{"formula": "InGaZnO4 quenched into the amorphous state at 270 K ps⁻¹", "case": "O atom (bonded to 1 In and 2 Ga; 2.45 Å from the defect) at an O vacancy holding two H (charge 0; as two H on metals; the missing O was bonded to 2 In and 2 Ga; nearest metals Ga at 1.8 Å, In at 2.1 Å, Ga at 2.4 Å, In at 2.5 Å and In at 3.6 Å)", "xc": "HSE06 on r2SCAN geometries", "remark": "such values missed their lab check; a learned potential made the glass", "quadrupole coupling C_Q of ¹⁷O [MHz]": 4.56}